DFT results

| compound | space group | system | theory | result |
|---|---|---|---|---|
| BaZnGeSe4 | Ama2 | (110) surface, ending in 2 Se over BaZnGe | r2SCAN+rVV10 | Δz of surface Se (positive away from the slab center) 0.05 Å |
| hexagonal InZnGd | P63/mmc, #194 | (10-10) surface plane, half a plane of Gd termination above ZnIn | DFT-r2SCAN | Δz of surface Gd (positive away from the slab center) -0.29 Å |
| monoclinic SnSrGeO5 | C2/c, #15 | (100) surface plane, O termination above O and SrSnGeO | DFT-r2SCAN | Δz of surface O (positive away from the slab center) -0.18 Å |
| Rb2ZnBr4 | P21/c | (001) surface, ending in Br over Rb | r2SCAN+rVV10 | Δz of surface Br (positive away from the slab center) -0.02 Å |
| monoclinic NiPS3 (nickel thiophosphate) | C2/m, #12 | (11-2) surface plane, S termination above S, Ni, P and S | r2SCAN+rVV10 | Δz of surface S (positive away from the slab center) -0.08 Å |
| monoclinic InZnAgSe3 | Cm, #8 | (010) surface plane, InZnAgSe3 termination above InZnAgSe3 | r2SCAN+rVV10 | Δz of surface Ag (positive away from the slab center) -0.60 Å; Δz of surface Zn (positive away from the slab center) -0.60 Å; Δz of surface In (positive away from the slab center) -0.49 Å |
| rhodonite (manganese metasilicate) | - | (1-11) surface plane, O (out of MnO2) termination above Mn (out of MnSiO2), O (out of MnO), Mn (out of MnO), SiO2 (out of MnSiO2), O, MnO (out of MnO2) and MnSiO | r2SCAN+U | Δz of surface O (positive away from the slab center) -0.10 Å |
| trigonal W2InScO8 | P-3m1, #164 | (0001) surface plane, half a plane of In termination above O | r2SCAN+U | Δz of surface In (positive away from the slab center) -0.28 Å |
| Y4Ni6Al23 | C2/m | (010) surface, ending in Y4Ni6Al23 over Y4Ni6Al23 | DFT-r2SCAN | Δz of surface Y (positive away from the slab center) 0.00 Å; Δz of surface Ni (positive away from the slab center) -0.11 Å |
| alpha-zinc metaphosphate | - | (110) surface plane, O termination above P | DFT-r2SCAN | Δz of surface O (positive away from the slab center) 0.04 Å |
| tetragonal SnAgMg2 | P4/mmm, #123 | (100) surface plane, half a plane of Mg termination above AgSn | DFT-r2SCAN | Δz of surface Mg (positive away from the slab center) -0.22 Å |
| monoclinic Sc4CN | P2/m, #10 | (100) surface plane, 2 Sc termination above CN | DFT-r2SCAN | Δz of surface Sc (positive away from the slab center) -0.04 Å |
| hexagonal SnYb2 | P63/mmc, #194 | (0001) surface plane, half a plane of Yb termination above YbSn | DFT-r2SCAN | Δz of surface Yb (positive away from the slab center) -0.08 Å |
| orthorhombic NiYSi2 | Cmcm, #63 | (100) surface plane, NiYSi2 termination above NiYSi2 | DFT-r2SCAN | Δz of surface Y (positive away from the slab center) -0.07 Å; Δz of surface Ni (positive away from the slab center) -0.05 Å; Δz of surface Si (positive away from the slab center) 0.10 Å |
| hexagonal Ga2Pu | P6/mmm, #191 | (10-10) surface plane, half a plane of Pu termination above Ga | DFT-r2SCAN | Δz of surface Pu (positive away from the slab center) -0.11 Å |
| monoclinic PdSe2O5 | C2/c, #15 | (100) surface plane, Se termination above 2 O | r2SCAN+rVV10 | Δz of surface Se (positive away from the slab center) -0.01 Å |
| monoclinic AlCs3As2 | P21/c, #14 | (10-1) surface plane, Cs termination above Cs and 2 Cs | r2SCAN+rVV10 | Δz of surface Cs (positive away from the slab center) -0.08 Å |
| tetragonal Os4SmB4 | P42/n, #86 | (110) surface plane, half a plane of Sm termination above B | DFT-r2SCAN | Δz of surface Sm (positive away from the slab center) -0.29 Å |
| Sr6YRh(BO3)6 | R-3 | (3-2-12) surface, ending in O over O, O and O | DFT-r2SCAN | Δz of surface O (positive away from the slab center) -2.00 Å |
| tetragonal Bi2NdO4Cl | P4/mmm, #123 | (001) surface plane, half a plane of Cl termination above Bi | DFT-r2SCAN | Δz of surface Cl (positive away from the slab center) -0.35 Å |
| tetragonal Ag2TbSi2 | I4/mmm, #139 | (112) surface plane, Si termination above TbAg2 | DFT-r2SCAN | Δz of surface Si (positive away from the slab center) 0.06 Å |
| BaZn2P2 | I4/mmm | (101) surface, ending in P over Zn | DFT-r2SCAN | Δz of surface P (positive away from the slab center) -0.03 Å |
| orthorhombic La3NS3 | Pnma, #62 | (100) surface plane, LaS termination above S | DFT-r2SCAN | Δz of surface La (positive away from the slab center) -0.14 Å; Δz of surface S (positive away from the slab center) 0.09 Å |
| tetragonal CdSiAs2 (cadmium silicon arsenide) | P-4m2, #115 | (100) surface plane, half a plane of SiAs termination above CdAs | DFT-r2SCAN | Δz of surface Si (positive away from the slab center) -0.61 Å; Δz of surface As (positive away from the slab center) 0.40 Å |